orthorhombic GePtSc in Pnma, no. 62, (210) facet
functional: r²SCAN
surface energy: 1.49 J/m²

orthorhombic Al2O5Sn in Cmcm, no. 63, point defect N_O
functional: r2SCAN, against HSE06's band edges
defect's deepest level, from the nearer band edge: 1.91 eV
dopant acceptor level above the valence-band top: 1.91 eV

indium vanadate-I
functional: GGA-PBEsol
mean surface energy of the equilibrium shape: 0.436 J/m²
share of the equilibrium shape on its main form of face: 75 %
flatness of the equilibrium shape: 1.03
elongation of the equilibrium shape: 1.61
sphericity of the equilibrium shape: 0.78
formation energy of a 5 nm particle: -2.013 eV per atom

tetragonal manganese dioxide in I4/m, no. 87, face: (1 0 0)
functional: r²SCAN
surface energy of the lowest termination of (100): 1.01 J/m²